DFT results

Formula; Space group; Case; Theory; Remark; Result
CdHg3Mg2O6; P1; -; MACE-MPA-0 (machine-learned potential); -; bulk modulus B 96 GPa
monoclinic ordered Hf₀.₅Ti₀.₅MoN₂(010) surface; C2/m, no. 12; 5.8 Å thin film; HISS; -; calculated Eg 0.00 eV
tetragonal YCuBC; P4/nmm, no. 129; Mn substitutional on Cu, 1-in-8 replacement; r2SCAN+rVV10; doubtful: it includes the strain energy of another functional's geometry; substitutional energy 0.35 eV
ZrSnSSe3; Pm; -; r2SCAN+D3(BJ); -; electron effective mass 0.82 mₑ
trigonal GeSeTe; P3m1, no. 156; freestanding sheet, 4 ML; r2SCAN+rVV10; -; electronic density of states near the Fermi level (within about 0.2 eV) 0.521 states/eV per atom
orthorhombic intermetallic Au₃Ga₂Al(001) surface; Pmmn, no. 59; 15.7 Å thin film; MACE-MPA-0 (machine-learned potential); -; E_surf 0.60 J m-2
tetragonal ordered HgS₀.₅Se₀.₅; I4̄2d, no. 122; neutral Hg vacancy, 32-site supercell, all Δμ = 0 relative to the elemental phases; MACE-MPA-0 (machine-learned potential); -; formation energy E_f 1.33 eV
rhombohedral Sc₃InS (scandium indium sulfide); R3̄m, no. 166; Zn substitutional on In, 1-in-7 replacement; r2SCAN; -; electronic density of states near the Fermi level (within about 0.4 eV) 0.545 states/eV per atom